First-principles data

O at the coincidence interface of Cu(111) with two sheets of 2H-MoS2, most open Cu site, solute density 1/1.04 nm⁻², coincidence cell 19:12, twist 6.6°, ε(MoS₂) = -0.2%, -0.2%
functional: r2SCAN+rVV10
remark: not checked against measurements; an idealized interface, with no sites tried inside the MoS2
segregation energy from an interstitial site in bulk Cu (negative if bound): -0.90 eV

H at the Σ19 (331) symmetric tilt boundary about the [11̄0] axis in fcc Cu, one impurity atom per 1.11 nm²
functional: r2SCAN meta-GGA
remark: this method missed its lab check
segregation energy from an interstitial site in bulk Cu (negative if bound) (most stable site): -0.26 eV